Formula & Symmetry & Method & σ$_{abs}$/V for a small spherical nanoparticle in water at λ = 400–700 nm [μm²/μm³] & σ$_{abs}$/V for a small spherical nanoparticle in water at λ = 700–1350 nm [μm²/μm³] \\
\hline
Y$_3$Ag$_2$Sn & Cmmm, orthorhombic & r2SCAN & 19 & 7.9 \\
NiCu$_4$Au$_5$ & P4/mmm, tetragonal & r2SCAN & 26 & 2.9 \\
CeCo4B4-type erbium rhodium boride & - & r2SCAN & 14 & 5.2 \\
HfP2 & I4/mcm & r2SCAN & 6.5 & 3.5 \\